DFT results

diamond cubic Si in Fd-3m, Sn on Si's site next to interstitial F, net spin 0 μB at charge +1 and 1 μB at charge 0, in a metastable form at charge +1
functional: DD-r2SCAN
remark: it has rearranged away from the named sites; one charge is never the lowest (negative U); the pair isn't bound at some charges
configuration coordinate displacement ΔQ for the +1/0 transition: 3.60 amu^½ Å
max. atomic displacement, +1/0: 0.55 Å

wurtzite AlN in P63mc, vacancy of Al next to a vacancy of N, net spin 1 μB at charge +3 and 0 μB at charge +2, in a metastable form at charge +2
functional: HSE
remark: the spin is unsure; may be a broken-symmetry spin state
configuration coordinate displacement ΔQ for the +3/+2 transition: 1.35 amu^½ Å
max. atomic displacement, +3/+2: 0.18 Å

InGaZnO4 in P2/m, Sn on Ga's site next to a vacancy of Zn, with its cations ordered, net spin 1 μB at charge 0 and 0 μB at charge -1
functional: HSE
remark: one charge is never the lowest (negative U)
configuration coordinate displacement ΔQ for the 0/-1 transition: 2.62 amu^½ Å
max. atomic displacement, 0/-1: 0.12 Å

N replacing O near the interface of an amorphous HfO₂ layer on amorphous InGaZn₄O₇, at a depth of 2.8 Å in amorphous HfO₂ from interface 2, with 3 Hf and 1 Zn nearest neighbors
functional: HSE
remark: one site in one model; includes a wider rearrangement of the stack; not converged with the cell's size; this method missed its lab check; includes rebonding
configuration coordinate displacement ΔQ for the +1/-1 transition: 12.6 amu^½ Å

3C-gallium phosphide, Mo_Ga defect, overall spin moment 2 μB when the defect charge is +1, 1 μB when it is 0
functional: DD-r2SCAN
configuration coordinate displacement ΔQ for the +1/0 transition: 1.02 amu^½ Å
max. atomic displacement, +1/0: 0.03 Å

alpha-gallium nitride, Nᵢ-As_N pair, overall spin moment 1 μB when the defect charge is 0, 0 μB when it is -1
functional: r²SCAN
remark: the pair isn't bound at some charges
configuration coordinate displacement ΔQ for the 0/-1 transition: 2.50 amu^½ Å
max. atomic displacement, 0/-1: 0.21 Å

4H-silicon carbide, Fᵢ-Mg_Si pair, at the h site of Si, total magnetic moment 0 μ_B for q = -1 and 1 μ_B for q = -2, metastable configuration for q = -1
functional: r²SCAN
remark: one charge is never the lowest (negative U)
configuration coordinate displacement ΔQ for the -1/-2 transition: 9.29 amu^½ Å
max. atomic displacement, -1/-2: 1.95 Å

beta-gallium oxide, P_O defect, on the O site with 4 Ga neighbours at a mean 2.01 Å, and after taking an electron on the O site with 3 Ga neighbours at a mean 1.87 Å, net spin 0 μB at charge +7 and 1 μB at charge +6
functional: r²SCAN
remark: it has rearranged away from the named sites; the same atoms are lower as another defect; one charge is never the lowest (negative U); an unsure charge correction
configuration coordinate displacement ΔQ for the +7/+6 transition: 13.87 amu^½ Å
max. atomic displacement, +7/+6: 1.80 Å